Relaxed structures from a DFT study of these cases:
- Pt on Si's site with added H near the interface of HfO2/SiO2 on Si0.75Ge0.25(001) strained to Si
- Pt on Si's site near the interface of HfO2/SiO2 on Si0.75Ge0.25(001) strained to Si

They can include metastable forms and reference structures, such as a clean host or a free molecule. Learned potentials proposed many of the starting structures, and made any amorphous part.

A periodic cell (Ge22H4Hf33O130PtSi99, charge -1, net moment 1 μB), relaxed in r2SCAN:
289
Lattice="10.8885 0 0 0 10.8885 0 1.0626 -0.3853 38.1647" pbc="T T T"
O 2.878 2.736 0.057
O 8.346 8.101 0.106
Si 4.08 3.837 0.224
Si 9.504 9.245 0.203
Si 1.629 1.723 0.331
Si 2.031 7.033 0.299
Si 4.109 9.357 0.283
Si 7.236 6.955 0.407
Si 7.54 1.768 0.489
Si 9.18 3.539 0.487
Ge 2.863 0.027 1.538
Si 0.276 8.116 1.493
Si 8.553 0.018 1.642
Si 5.714 2.74 1.594
Si 3.1 5.477 1.639
Ge 5.626 8.155 1.64
Ge 8.339 5.36 1.73
Ge 0.106 2.728 1.77
Si 4.341 1.343 2.93
Ge 1.599 4.18 3.007
Si 9.847 6.764 2.955
Si 1.553 9.493 2.965
Ge 7.066 9.577 2.982
Si 6.954 4.046 3.123
Si 4.371 6.771 3.111
Si 9.813 1.258 3.179
Si 5.659 0.014 4.373
Ge 2.991 2.706 4.353
Si 8.386 2.676 4.424
Si 0.239 5.489 4.43
Ge 8.443 8.114 4.362
Si 2.939 8.168 4.361
Si 5.684 5.417 4.501
Si 0.311 10.814 4.479
Si 4.323 9.512 5.745
Si 1.67 1.336 5.802
Si 7.01 1.347 5.764
Si 4.295 4.075 5.804
Si 9.778 4.068 5.762
Si 7.077 6.748 5.815
Si 1.602 6.828 5.762
Si 9.779 9.494 5.775
Ge 8.393 -0.023 7.139
Si 0.3 2.738 7.113
Si 5.658 8.104 7.109
Si 3.063 0.023 7.179
Ge 5.649 2.693 7.175
Si 8.433 5.387 7.188
Ge 2.938 5.456 7.18
Ge 0.217 8.126 7.175
Si 9.833 1.39 8.444
Si 6.997 9.436 8.463
Ge 1.653 9.54 8.512
Si 1.607 4.068 8.584
Ge 7.025 4.053 8.626
Si 9.755 6.738 8.571
Si 4.358 6.766 8.578
Si 4.378 1.344 8.657
Si 11.13 0.026 9.815
Si 5.803 -0.083 9.939
Si 8.355 8.126 9.851
Ge 8.444 2.589 9.979
Si 3.03 2.793 9.976
Si 5.636 5.419 10.031
Si 11.117 5.425 9.956
Ge 2.99 8.152 9.974
Si 9.539 9.735 11.087
Si 7.703 0.611 11.196
Si 1.566 1.408 11.16
Si 9.697 4.117 11.297
Si 1.487 6.878 11.345
Si 6.988 6.865 11.314
Si 4.379 9.566 11.313
Si 4.431 4.006 11.525
Ge 2.963 0.116 12.548
Ge 11.019 2.662 12.573
Si 10.906 8.368 12.618
Si 2.954 5.536 12.676
Ge 8.328 5.5 12.708
Ge 5.68 8.248 12.812
Pt 5.833 2.549 12.95
Si 7.466 0.872 13.493
Ge 1.518 4.125 13.903
Si 1.53 9.646 13.856
Si 9.685 6.967 14.063
Si 4.283 1.3 14.161
Si 9.66 1.46 14.161
Si 7.019 4.128 14.187
Si 4.174 6.912 14.18
Ge 6.845 9.654 14.543
Si 2.607 2.537 15.231
Si 0.458 0.243 15.303
Si 10.947 5.387 15.253
Si 8.795 3.196 15.425
Si 5.817 5.778 15.428
Si 3.07 8.705 15.354
Si 8.178 7.921 15.649
Si 4.787 10.342 15.571
O 1.506 1.427 15.744
O 7.004 6.815 15.88
O 9.869 4.335 15.971
H 0.872 6.04 16.308
O 3.037 3.33 16.593
O 8.217 2.36 16.724
O 11.11 10.307 16.718
O 2.268 8.551 16.823
O 5.136 5.4 16.874
H 4.928 -0.173 17.012
O 8.823 8.103 17.166
Si 1.176 9.399 17.681
Si 2.579 3.427 18.131
Si 7.872 2.786 18.23
O 6.46 3.577 18.202
O 10.041 5.988 18.229
O 1.061 4.033 18.266
Si 5.299 4.696 18.299
Si 9.711 7.561 18.408
O 11.094 8.388 18.492
O 2.669 1.958 18.782
O 9.222 3.541 18.773
O 3.806 4.272 18.811
Si 10.509 4.559 18.844
O 1.962 10.304 18.783
O 7.505 1.505 19.13
O 5.905 5.656 19.471
Si 2.049 0.773 19.658
O 8.908 7.759 19.844
O 11.427 1.268 20.037
O 6.657 10.088 20.152
Si 7.528 0.56 20.419
O 10.757 4.799 20.424
O 9.111 0.24 20.656
O 2.9 0.565 21.021
Si 6.37 5.215 20.961
Si 10.385 1.032 21.218
O 7.816 4.559 21.236
Si 9.155 8.003 21.426
Hf 5.988 8.802 21.462
O 5.275 4.17 21.591
O 6.37 6.671 21.703
O 7.048 1.235 21.802
O 3.232 5.758 21.827
O 10.333 8.955 21.786
Hf 9.703 4.472 21.981
O 10.028 2.42 22.062
O 4.144 8.228 22.072
O 2.841 3.139 22.315
Si 3.876 4.364 22.341
O 9.299 6.589 22.276
O 1.54 7.705 22.312
O 7.821 8.587 22.264
O 11.061 0.287 22.495
Si 2.999 7.183 22.538
O 5.377 10.275 22.733
Hf 3.132 1.026 22.921
O 11.275 4.808 23.316
Hf 0.684 9.236 23.293
Hf 7.558 6.628 23.516
O 2.579 9.956 23.454
Hf 6.566 0.844 23.685
O 4.883 1.944 23.742
O 1.591 1.811 23.897
O 3.828 4.591 24.004
O 6.454 4.99 23.988
Hf 10.431 1.539 24.111
O 8.844 4.858 24.127
O 8.402 1.972 24.167
O 3.325 7.196 24.214
O 5.859 7.598 24.238
Hf 1.837 3.823 24.33
Hf 4.43 9.185 24.287
O 11.452 7.824 24.826
Hf 10.416 6.028 24.893
O 10.627 10.6 24.893
O 8.719 7.447 24.964
O 6.221 10.134 25.043
O 3.717 0.314 25.233
Hf 7.494 3.594 25.175
Hf 5.023 5.903 25.152
O 10.993 3.059 25.421
O 1.367 5.471 25.629
O 6.569 1.658 25.7
Hf 4.529 2.179 25.874
O 2.709 3.003 26.059
O 5.575 3.992 26.1
Hf 2.145 7.305 26.17
O 3.707 8.756 26.195
O 6.695 6.248 26.489
O 3.745 6.006 26.673
O 8.6 9.756 26.688
O 9.784 5.981 26.773
Hf 6.814 -0.259 26.908
Hf 10.519 10.408 26.947
O 1.455 0.76 27.011
Hf 8.29 7.569 26.952
O 1.273 9.105 27.033
O 7.989 3.737 27.068
Hf 3.019 10.457 27.071
O 9.924 1.438 27.195
Hf 0.936 2.7 27.314
O 4.689 0.878 27.517
O 6.487 8.802 27.713
Hf 6.504 4.895 28.056
O 1.938 6.889 28.234
O 9.963 7.926 28.19
O 7.264 1.115 28.345
O 10.387 3.895 28.36
Hf 8.874 2.478 28.537
O 2.236 3.775 28.478
O 4.899 3.654 28.627
Hf 3.372 5.457 28.656
O 8.017 6.149 28.715
Hf 9.95 5.835 28.913
O 5.218 6.373 29.006
O 2.767 9.701 29.033
O 10.616 10.317 29.032
Hf 0.826 8.492 29.139
Hf 5.596 1.861 29.361
O 0.924 1.849 29.508
Hf 5.762 8.31 29.546
O 7.297 3.448 29.564
O 5.41 10.465 29.82
O 3.727 1.485 30.053
O 11.068 6.912 30.273
O 9.277 1.858 30.43
Hf 2.359 2.949 30.357
O 2.902 5.091 30.542
O 7.379 8.178 30.521
Hf 10.9 0.469 30.743
Hf 3.608 10.341 30.683
O 9.538 4.641 30.894
O 4.403 8.447 31.046
O 0.91 9.337 31.047
O 5.851 2.479 31.394
Hf 7.928 3.218 31.555
O 1.946 0.828 31.758
O 1.055 3.66 31.81
Si 10.575 4.475 32.113
Si 7.709 8.377 32.091
O 3.503 3.354 32.228
O 7.072 4.906 32.222
Hf 11.163 7.841 32.303
O 9.88 0.07 32.431
O 2.392 7.184 32.416
O 9.17 7.816 32.354
O 7.461 9.926 32.457
Hf 2.511 5.156 32.62
Si 4.833 2.572 32.67
O 7.802 1.677 32.781
O 11.233 5.784 32.78
O 6.499 7.565 32.909
O 3.209 9.808 32.857
O 4.262 1.084 33.028
Si 8.406 0.218 33.075
Si 2.747 0.447 33.147
O 4.725 5.916 33.094
Hf 4.052 7.922 33.12
O 9.753 3.555 33.208
Si 6.375 5.911 33.244
O 5.45 3.285 34
O 11.197 8.696 34.087
O 1.926 0.75 34.464
O 2.444 5.16 34.577
O 8.261 0.028 34.694
O 7.188 5.81 34.653
Si 9.982 3.401 34.874
O 3.415 7.574 34.971
O 11.513 2.855 35.197
O 8.791 2.468 35.403
O 9.639 4.881 35.407
O 9.262 7.437 35.383
O 3.494 2.513 35.465
Si 5.123 2.766 35.532
Si 10.759 8.108 35.521
Si 1.962 1.934 35.587
Si 8.492 6.029 35.615
Si 2.441 6.41 35.604
Si 7.812 1.199 35.715
O 6.2 1.529 35.663
O 11.82 6.937 35.866
O 5.462 3.765 36.773
O 10.829 9.182 36.763
O 1.873 1.244 37.045
O 2.853 5.835 37.066
O 7.881 5.951 37.113
O 8.153 0.726 37.207
H 5.826 9.539 37.237
H 10.736 3.58 37.328
O 4.063 7.869 37.961

A periodic cell (Ge22H4Hf33O130PtSi99, charge -1, net moment 1 μB), relaxed in r2SCAN:
289
Lattice="10.8885 0 0 0 10.8885 0 1.0626 -0.3853 38.1647" pbc="T T T"
O 2.812 2.793 0.051
O 8.28 8.166 0.097
Si 4.02 3.888 0.214
Si 9.447 9.3 0.19
Si 1.568 1.775 0.325
Si 1.969 7.088 0.293
Si 4.033 9.421 0.27
Si 7.178 7.011 0.395
Si 7.468 1.839 0.483
Si 9.109 3.608 0.477
Ge 2.797 0.087 1.541
Si 0.211 8.168 1.49
Si 8.478 0.086 1.614
Si 5.641 2.809 1.604
Si 3.046 5.534 1.624
Ge 5.556 8.214 1.613
Ge 8.273 5.425 1.731
Ge 10.925 2.788 1.751
Si 4.255 1.416 2.938
Ge 6.982 9.66 2.949
Ge 1.529 4.247 2.98
Si 9.774 6.83 2.958
Si 1.481 9.553 2.963
Si 6.875 4.133 3.13
Si 4.304 6.836 3.094
Si 9.72 1.329 3.154
Ge 8.367 8.217 4.328
Si 0.2 -0.014 4.448
Si 5.579 0.082 4.363
Si 8.304 2.749 4.413
Ge 2.884 2.773 4.358
Si 0.179 5.544 4.418
Si 2.875 8.221 4.351
Si 5.615 5.52 4.513
Si 9.702 4.137 5.748
Si 4.24 9.579 5.737
Si 1.505 1.403 5.782
Si 6.946 1.4 5.751
Si 4.221 4.144 5.777
Si 1.535 6.885 5.755
Si 7.004 6.91 5.803
Si 9.706 9.552 5.781
Si 2.869 0.041 7.1
Ge 5.577 2.755 7.131
Si 8.412 5.569 7.104
Ge 8.325 0.036 7.151
Si 11.016 2.76 7.162
Ge 2.869 5.514 7.166
Ge 11.039 8.179 7.18
Si 5.623 8.273 7.166
Ge 7.005 4.232 8.427
Si 4.183 1.364 8.476
Si 1.468 4.136 8.528
Si 4.276 6.894 8.524
Si 9.659 1.409 8.579
Si 9.688 6.847 8.621
Ge 1.515 9.603 8.571
Si 6.964 9.614 8.603
Si 2.879 2.779 9.811
Si 5.581 0.143 9.907
Ge 8.233 2.8 9.932
Si 5.631 5.529 9.852
Si 10.991 0.04 9.968
Si 11.056 5.462 9.972
Ge 2.943 8.215 9.983
Si 8.315 8.226 9.98
Si 4.507 3.9 11.103
Si 1.582 1.387 11.173
Si 6.314 2.023 11.184
Si 9.665 4.103 11.307
Si 1.624 6.738 11.345
Si 6.98 6.802 11.309
Si 4.377 9.604 11.312
Si 9.625 9.592 11.42
Ge 3.03 0.146 12.602
Ge 11.05 2.638 12.559
Si 3.157 5.331 12.631
Si 11.107 8.15 12.705
Ge 8.295 5.41 12.755
Ge 5.693 8.186 12.76
Si 8.256 0.028 12.973
Pt 6.657 1.769 13.402
Ge 1.668 3.982 13.868
Si 1.695 9.544 13.883
Si 9.782 6.773 14.096
Si 4.494 1.245 14.205
Si 9.84 1.294 14.153
Si 4.305 6.784 14.159
Si 7.054 3.952 14.271
Ge 7.057 9.424 14.451
Si 11.069 5.187 15.239
Si 0.645 0.135 15.335
Si 2.776 2.426 15.251
Si 8.872 2.999 15.415
Si 3.256 8.604 15.356
Si 5.911 5.644 15.471
Si 5.02 10.238 15.514
Si 8.292 7.729 15.669
O 1.709 1.297 15.784
O 10.049 4.059 15.923
O 7.123 6.633 15.967
H 0.955 5.862 16.309
O 3.103 3.295 16.596
O 8.325 2.192 16.746
O 11.256 10.209 16.748
O 2.458 8.503 16.836
O 5.128 5.356 16.889
H 5.24 10.568 16.956
O 8.94 8.02 17.165
Si 1.321 9.292 17.699
Si 2.654 3.332 18.138
O 6.558 3.549 18.096
Si 7.937 2.709 18.215
O 10.108 5.876 18.191
O 1.139 3.935 18.305
Si 5.359 4.617 18.289
Si 9.829 7.458 18.395
O 11.242 8.236 18.461
O 2.738 1.843 18.745
O 9.289 3.448 18.777
O 3.892 4.147 18.837
Si 10.576 4.466 18.847
O 2.05 10.188 18.847
O 7.492 1.488 19.159
O 5.965 5.564 19.468
Si 2.119 0.692 19.669
O 9.028 7.677 19.828
O 0.61 1.203 20.035
O 6.701 10.044 20.156
Si 7.57 0.518 20.425
O 10.796 4.75 20.424
O 9.161 0.215 20.623
O 2.965 0.532 21.041
Si 6.401 5.163 20.972
Si 10.436 0.993 21.205
O 7.849 4.519 21.265
Si 9.216 7.952 21.411
Hf 6.02 8.767 21.466
O 5.305 4.126 21.61
O 6.389 6.63 21.692
O 7.109 1.177 21.822
O 3.268 5.728 21.832
O 10.369 8.931 21.783
O 10.07 2.382 22.048
Hf 9.743 4.433 21.982
O 4.168 8.203 22.065
O 7.867 8.529 22.23
O 2.862 3.112 22.328
O 9.353 6.551 22.282
O 1.566 7.671 22.316
Si 3.903 4.332 22.352
O 11.099 0.257 22.495
Si 3.029 7.155 22.537
O 5.422 10.238 22.74
Hf 3.159 1.004 22.941
O 11.302 4.781 23.321
Hf 0.714 9.209 23.293
Hf 7.591 6.596 23.499
O 2.608 9.926 23.46
Hf 6.596 0.817 23.696
O 4.917 1.922 23.74
O 1.612 1.789 23.908
O 3.853 4.563 24.015
O 6.478 4.97 23.993
Hf 10.454 1.516 24.103
O 8.87 4.833 24.13
O 8.427 1.956 24.169
O 3.355 7.171 24.214
O 5.89 7.578 24.22
Hf 1.859 3.801 24.34
Hf 4.458 9.158 24.284
O 11.473 7.804 24.827
Hf 10.437 6.01 24.891
O 10.64 10.58 24.891
O 8.733 7.427 24.955
Hf 5.046 5.89 25.15
O 6.229 10.117 25.059
O 3.727 0.313 25.226
Hf 7.518 3.576 25.177
O 11.009 3.039 25.421
O 1.385 5.454 25.634
O 6.593 1.643 25.708
Hf 4.55 2.172 25.872
O 2.728 2.986 26.069
O 5.598 3.981 26.105
Hf 2.164 7.291 26.172
O 3.721 8.746 26.191
O 6.702 6.249 26.492
O 3.765 5.995 26.673
O 8.608 9.746 26.685
O 9.796 5.973 26.769
Hf 6.827 -0.264 26.919
Hf 8.302 7.562 26.943
Hf 10.527 10.398 26.946
O 1.459 0.75 27.009
O 1.286 9.097 27.028
O 8.003 3.735 27.072
Hf 3.027 10.451 27.059
O 9.927 1.427 27.2
Hf 0.942 2.689 27.316
O 4.696 0.874 27.515
O 6.492 8.799 27.718
Hf 6.513 4.893 28.054
O 1.951 6.883 28.233
O 9.978 7.924 28.178
O 7.268 1.112 28.357
O 10.394 3.891 28.361
Hf 8.88 2.474 28.539
O 2.239 3.77 28.48
O 4.902 3.658 28.626
Hf 3.384 5.447 28.656
O 8.028 6.15 28.709
Hf 9.96 5.832 28.907
O 5.226 6.371 29.012
O 2.774 9.701 29.025
O 10.62 10.312 29.031
Hf 0.837 8.491 29.135
Hf 5.595 1.861 29.362
O 0.92 1.844 29.503
Hf 5.756 8.312 29.545
O 7.297 3.446 29.562
O 5.407 10.473 29.825
O 3.722 1.491 30.051
O 11.07 6.917 30.27
O 9.278 1.864 30.435
Hf 2.348 2.95 30.358
O 2.895 5.095 30.54
O 7.375 8.19 30.518
Hf 10.893 0.469 30.742
Hf 3.601 10.349 30.679
O 9.529 4.653 30.883
O 4.393 8.455 31.044
O 0.914 9.343 31.043
O 5.839 2.492 31.393
Hf 7.921 3.228 31.552
O 1.939 0.84 31.754
O 1.04 3.669 31.806
Si 10.563 4.488 32.105
Si 7.7 8.384 32.089
O 3.485 3.361 32.225
O 7.058 4.915 32.215
O 9.16 7.817 32.349
Hf 11.154 7.852 32.297
O 9.869 0.074 32.432
O 2.378 7.196 32.412
O 7.454 9.93 32.466
Hf 2.499 5.167 32.616
Si 4.819 2.587 32.667
O 7.79 1.683 32.772
O 11.221 5.795 32.775
O 6.484 7.573 32.899
O 3.2 9.823 32.855
O 4.251 1.1 33.034
Si 8.396 0.227 33.076
Si 2.737 0.461 33.145
O 4.706 5.927 33.086
Hf 4.039 7.935 33.114
O 9.728 3.575 33.196
Si 6.356 5.92 33.234
O 5.423 3.316 33.993
O 11.175 8.72 34.076
O 1.904 0.77 34.455
O 2.421 5.182 34.575
O 7.164 5.824 34.645
O 8.24 0.054 34.699
Si 9.95 3.427 34.864
O 3.395 7.594 34.964
O 11.478 2.876 35.186
O 8.75 2.503 35.389
O 9.615 4.91 35.395
O 9.234 7.465 35.372
O 3.459 2.54 35.455
Si 5.086 2.795 35.522
Si 10.731 8.137 35.51
O 6.158 1.555 35.642
Si 1.928 1.957 35.574
Si 8.466 6.056 35.605
Si 2.413 6.436 35.596
Si 7.771 1.235 35.702
O 11.792 6.968 35.856
O 10.791 9.215 36.749
O 5.422 3.794 36.764
O 1.829 1.274 37.034
O 2.815 5.872 37.065
O 7.851 5.985 37.102
O 8.087 0.787 37.206
H 5.739 9.611 37.222
H 10.66 3.656 37.317
O 3.979 7.939 37.951

A periodic cell (Ge22H4Hf33O130PtSi99), relaxed in HSE06:
289
Lattice="10.8885 0 0 0 10.8885 0 1.0626 -0.3853 38.1647" pbc="T T T"
O 2.859 2.782 0.1
O 8.329 8.155 0.149
Si 4.061 3.88 0.228
Si 9.492 9.289 0.206
Si 1.615 1.764 0.341
Si 2.016 7.089 0.297
Si 4.085 9.416 0.287
Si 7.22 7.004 0.411
Si 7.513 1.824 0.502
Si 9.152 3.588 0.502
Si 0.263 8.165 1.504
Ge 2.85 0.081 1.558
Si 8.533 0.073 1.637
Si 5.693 2.806 1.617
Si 3.088 5.533 1.634
Ge 5.603 8.206 1.637
Ge 8.32 5.412 1.744
Ge 0.083 2.776 1.771
Si 4.317 1.409 2.943
Ge 1.576 4.24 2.993
Si 9.83 6.817 2.961
Si 1.535 9.546 2.976
Ge 7.036 9.642 2.97
Si 6.929 4.118 3.143
Si 4.351 6.826 3.112
Si 9.782 1.312 3.177
Ge 8.424 8.189 4.343
Si 5.639 0.08 4.37
Si 8.366 2.739 4.423
Ge 2.949 2.767 4.357
Si 0.223 5.537 4.429
Si 2.93 8.225 4.366
Si 0.276 -0.021 4.473
Si 5.667 5.503 4.52
Si 4.303 9.59 5.746
Si 1.604 1.396 5.8
Si 7.007 1.393 5.757
Si 4.276 4.135 5.786
Si 9.758 4.124 5.765
Si 1.585 6.882 5.751
Si 7.062 6.867 5.819
Si 9.763 9.542 5.776
Ge 8.395 0.034 7.148
Ge 5.633 2.742 7.137
Si 5.682 8.259 7.139
Si 2.978 0.063 7.153
Si 0.229 2.765 7.151
Ge 2.924 5.517 7.161
Si 8.441 5.506 7.151
Ge 0.201 8.171 7.175
Si 9.782 1.398 8.538
Si 1.557 4.134 8.542
Ge 7.031 4.155 8.509
Si 4.332 6.903 8.5
Ge 1.584 9.596 8.549
Si 4.302 1.39 8.565
Si 9.742 6.822 8.601
Si 7.038 9.572 8.566
Si 11.09 0.046 9.945
Si 5.697 0.068 9.93
Ge 8.364 2.724 9.94
Si 2.982 2.824 9.877
Si 5.666 5.56 9.853
Si 8.384 8.211 9.947
Si 11.111 5.464 9.953
Ge 2.986 8.212 9.969
Si 1.642 1.42 11.172
Si 4.466 4.131 11.223
Si 9.719 4.119 11.282
Si 1.603 6.8 11.324
Si 7.009 6.839 11.275
Si 4.409 9.594 11.304
Si 9.706 9.584 11.349
Si 6.947 1.454 11.397
Ge 11.067 2.644 12.539
Ge 3.109 0.193 12.586
Ge 8.295 5.425 12.686
Si 3.049 5.454 12.679
Ge 5.686 8.173 12.744
Si 11.133 8.206 12.693
Si 8.272 0.007 12.82
Pt 5.454 2.651 12.783
Ge 1.61 4.018 13.88
Si 1.711 9.631 13.879
Si 9.756 6.818 14.034
Si 9.769 1.289 14.05
Si 6.885 3.968 14.083
Si 4.233 6.869 14.165
Si 4.442 1.284 14.39
Ge 7.017 9.473 14.37
Si 10.911 5.166 15.183
Si 0.543 0.164 15.299
Si 2.636 2.453 15.298
Si 8.668 2.925 15.281
Si 5.824 5.686 15.417
Si 3.237 8.688 15.377
Si 8.258 7.758 15.599
Si 5.058 10.254 15.569
O 9.748 4.097 15.701
O 1.494 1.394 15.795
O 7.111 6.615 15.8
H 0.73 5.758 16.335
O 8.148 2.187 16.643
O 3.01 3.323 16.613
O 11.164 10.193 16.674
O 2.412 8.559 16.823
O 5.133 5.368 16.86
H 5.348 10.52 17.007
O 8.858 8.012 17.112
Si 1.24 9.326 17.667
Si 7.848 2.692 18.148
O 6.452 3.508 18.072
Si 2.568 3.383 18.158
O 10.02 5.894 18.178
O 1.05 3.977 18.277
Si 5.307 4.627 18.276
Si 9.75 7.476 18.365
O 11.168 8.25 18.393
O 9.209 3.455 18.631
O 2.656 1.902 18.771
O 3.818 4.215 18.804
Si 10.477 4.476 18.826
O 1.948 10.254 18.792
O 7.469 1.464 19.102
O 5.943 5.555 19.443
Si 2.036 0.728 19.67
O 8.975 7.725 19.796
O 11.416 1.22 20.038
O 6.638 10.056 20.13
Si 7.507 0.526 20.402
O 10.678 4.709 20.397
O 9.095 0.225 20.624
O 2.889 0.539 21.022
Si 6.359 5.171 20.963
Si 10.364 1 21.216
O 7.793 4.509 21.254
Si 9.168 7.965 21.39
Hf 5.973 8.777 21.455
O 5.249 4.151 21.59
O 6.352 6.642 21.666
O 7.034 1.199 21.783
O 3.218 5.745 21.833
O 10.332 8.919 21.777
Hf 9.676 4.435 22.004
O 4.131 8.211 22.044
O 10.013 2.386 22.055
O 9.286 6.553 22.237
O 7.824 8.541 22.207
O 2.829 3.13 22.325
O 1.536 7.692 22.313
Si 3.86 4.354 22.352
O 11.023 0.255 22.497
Si 2.994 7.174 22.535
O 5.39 10.241 22.734
Hf 3.11 1.017 22.927
O 11.25 4.786 23.316
Hf 0.676 9.218 23.291
O 2.573 9.942 23.447
Hf 7.55 6.62 23.493
Hf 6.556 0.834 23.675
O 4.865 1.917 23.728
O 1.564 1.804 23.878
O 3.816 4.582 24.008
O 6.445 4.992 23.988
Hf 10.416 1.526 24.111
O 8.829 4.85 24.114
O 8.384 1.97 24.157
O 3.326 7.195 24.207
O 5.855 7.591 24.212
Hf 1.819 3.814 24.337
Hf 4.422 9.179 24.288
O 11.44 7.813 24.824
Hf 10.403 6.019 24.892
O 8.706 7.426 24.946
O 10.619 10.597 24.898
O 6.2 10.142 25.05
O 3.691 0.314 25.228
Hf 7.473 3.591 25.178
Hf 5.016 5.899 25.152
O 10.985 3.045 25.421
O 1.353 5.468 25.617
O 6.551 1.663 25.68
Hf 4.513 2.172 25.86
O 2.692 2.992 26.052
O 5.56 3.991 26.095
Hf 2.135 7.301 26.172
O 3.687 8.758 26.186
O 6.678 6.253 26.49
O 3.732 6.011 26.671
O 8.589 9.754 26.681
O 9.768 5.984 26.769
Hf 6.806 -0.257 26.91
Hf 8.282 7.567 26.944
O 1.439 0.758 27.021
O 1.262 9.107 27.034
Hf 10.508 10.413 26.952
O 7.965 3.739 27.071
Hf 3.001 10.455 27.071
O 9.913 1.441 27.206
Hf 0.921 2.696 27.322
O 4.673 0.887 27.505
O 6.486 8.811 27.72
Hf 6.494 4.907 28.061
O 1.923 6.886 28.228
O 9.958 7.922 28.18
O 7.242 1.128 28.338
O 10.369 3.9 28.36
Hf 8.856 2.485 28.539
O 2.226 3.773 28.481
O 4.892 3.673 28.638
Hf 3.363 5.457 28.656
O 8.009 6.162 28.707
Hf 9.942 5.846 28.907
O 5.202 6.388 29.007
O 2.757 9.702 29.033
O 10.606 10.315 29.032
Hf 0.817 8.498 29.136
Hf 5.58 1.87 29.361
O 0.909 1.856 29.522
O 7.285 3.454 29.569
Hf 5.757 8.325 29.552
O 5.389 10.473 29.808
O 3.717 1.496 30.059
O 11.05 6.926 30.272
O 9.253 1.857 30.427
Hf 2.345 2.959 30.364
O 2.879 5.094 30.539
O 7.371 8.215 30.535
Hf 10.881 0.473 30.743
Hf 3.593 10.354 30.682
O 9.535 4.634 30.915
O 0.896 9.346 31.043
O 4.402 8.472 31.056
O 5.846 2.481 31.403
Hf 7.919 3.228 31.558
O 1.937 0.834 31.764
O 1.056 3.672 31.827
Si 10.576 4.482 32.129
Si 7.709 8.402 32.1
O 3.504 3.377 32.222
O 7.069 4.912 32.246
Hf 11.156 7.852 32.301
O 9.873 0.089 32.44
O 2.394 7.201 32.42
O 9.167 7.839 32.357
O 7.462 9.943 32.49
Hf 2.51 5.175 32.621
Si 4.823 2.587 32.672
O 7.809 1.698 32.797
O 11.236 5.798 32.773
O 6.503 7.581 32.913
O 3.208 9.83 32.859
O 4.245 1.109 33.041
Si 8.407 0.24 33.092
O 4.731 5.943 33.107
Hf 4.054 7.943 33.12
Si 2.738 0.463 33.152
O 9.77 3.574 33.239
Si 6.379 5.932 33.253
O 5.428 3.3 34.007
O 11.189 8.705 34.091
O 1.921 0.777 34.47
O 2.439 5.198 34.582
O 8.263 0.06 34.715
O 7.191 5.84 34.664
Si 9.985 3.424 34.897
O 3.419 7.608 34.976
O 11.511 2.875 35.239
O 8.798 2.492 35.429
O 9.631 4.9 35.436
O 9.268 7.456 35.407
O 3.488 2.526 35.492
Si 5.112 2.784 35.536
Si 10.761 8.131 35.526
Si 1.958 1.948 35.599
Si 8.491 6.054 35.625
Si 2.445 6.448 35.601
Si 7.807 1.234 35.723
O 6.197 1.56 35.669
O 11.829 6.977 35.888
O 5.448 3.78 36.784
O 10.82 9.206 36.773
O 1.877 1.257 37.059
O 2.857 5.885 37.072
O 7.877 5.994 37.125
O 8.12 0.782 37.232
H 5.799 9.606 37.246
H 10.705 3.639 37.348
O 4.029 7.94 37.978
